We ran r²SCAN+U on CaMn2(P2O7)2 in P1 and found that its P–O nearest-neighbor distance is 1.47 Å, its Mn–O nearest-neighbor distance is 1.90 Å and its Ca–O nearest-neighbor distance is 2.18 Å.
We ran r²SCAN+rVV10 on rhombohedral AcHIBr in R3m, no. 160 and found that its Ac–H nearest-neighbor distance is 2.50 Å, its Ac–Br nearest-neighbor distance is 3.17 Å and its H–I nearest-neighbor distance is 3.36 Å.
When monoclinic TlOsS2O8 in C2/m, no. 12 is calculated with r²SCAN, the S–O nearest-neighbor distance is 1.45 Å, the Os–O nearest-neighbor distance is 2.04 Å and the Tl–O nearest-neighbor distance is 2.98 Å.
When C16H16CuN4O8 in P-1 is calculated with r²SCAN+rVV10, the H–O nearest-neighbor distance is 0.97 Å, the N–H nearest-neighbor distance is 1.01 Å, the H–C nearest-neighbor distance is 1.08 Å, the C–O nearest-neighbor distance is 1.25 Å, the N–C nearest-neighbor distance is 1.32 Å and the N–Cu nearest-neighbor distance is 1.96 Å.